DyRu2SiC (space group Cmcm) by r2SCAN => ε2^inter(0.5 eV) 64, ε2^inter(0.75 eV) 35, ε2^inter(1 eV) 27, ε2^inter(1.25 eV) 22, ε2^inter(1.5 eV) 18, ε2^inter(2 eV) 18